Calculated properties

La2SbF2Cl (P4mm); DFT-PBE; volume: 22.6 Å³/atom
Mn-Fe-Co-Ni compound MnFeCo$_{4}$Ni$_{2}$ (P3m1), -1% biaxial strain parallel to (0001); MEAM (force field); volume: 11.1 Å³/atom